First-principles data

rock-salt HfN (space group Fm-3m)
functional: r²SCAN with HSE06's edges
Schottky barrier for electrons against GaN(10−10) by r2SCAN with HSE06's edges: 1.45 eV
Schottky barrier for holes against GaN(10−10) by r2SCAN with HSE06's edges: 1.75 eV